{"compound": "substrate-free HfO2 film with a thickness of 8 cation layers, cut parallel to the (001) plane of the polar Pca21 crystal", "system": "bulk P ∥ c, 2 H2O/face taken up in a 26 Å² cell, P+ and P− faces as cut", "method": "r2SCAN+rVV10", "remark": "not checked against measurements; the film left that phase as it relaxed, and what it became depends on the search", "deviation of the cation interplanar spacing d_7,8 from its bulk value (planes indexed from the surface with positive polarization charge) [%]": 10.4}